Calculated properties

With rev-vdW-DF2, we obtain for the band of the Si-O stretch of O bonded to Hf and Si (mixed with the Hf-O stretch of O bonded to Hf and Si; one mode per cell) at the reacting site after the step Hf-O-H* + Hf(NMe2)4 → Hf-O-Hf(NMe2)3* + HNMe2 (earlier: HfCl4 binds at O-H and loses Cl as HCl, then H2O replaces the grafted group's Cl with OH, releasing HCl (three times)) on α-cristobalite SiO2(101) with 4.9 single silanols per nm² (1.6 nm² cell) (remark: the product may have lower forms) an average length of the stretching bonds of 1.622 Å.